Crystal & Symmetry & Case & Method & Remark & Result \\
\hline
reaction HI* → H* + I* on Ru(0001) precovered with 1.3 PhEt per nm² & - & 1.59 nm² cell, PhEt: ethylbenzene & harmonic transition-state theory on RPBE//rev-vdW-DF2 & any barrier to entering the layer is left out & log10 of the reaction probability per collision from the gas (300 °C, if the layer doesn't block it) -4.0 \\
wurtzite AlN & - & (Zn_Al + C_N) complex, charge -1, spin 1/2, about C3v symmetry, nucleus: Al with 4 N at 1.85 to 1.90 Å, 3.74 Å from the atom with the most spin, mean of 6 alike & PBEsol on HSE06 geometries & - & quadrupole coupling eQVzz/h of ²⁷Al -3.80 MHz; net spin on the atom (in its Voronoi cell) 0.000 electrons \\
amorphous InGaZnO₄ quenched at 3 K/ps & - & O atom (bonded to 2 In, 1 Ga and 1 Zn at 1.96 to 2.47 Å), defect-free, melt-quenched sample 6 & LAK on r2SCAN geometries & such values missed their lab check; a learned potential made the glass & quadrupole coupling C_Q of ¹⁷O 5.22 MHz \\
ordered Hf₀.₅Zr₀.₅O₂ & Pc & Au_Hf defect, total spin moment of 1 μB in the -2 charge state and 0 μB in the -3 charge state & HISS & it has rearranged away from the named sites; one vibration describes it poorly; such barriers missed their lab check, and real ones can be far lower & classical capture barrier from the configuration-coordinate curves (electron capture at charge -2) 0.48 eV; Marcus capture barrier (electron capture at charge -2) 0.08 eV \\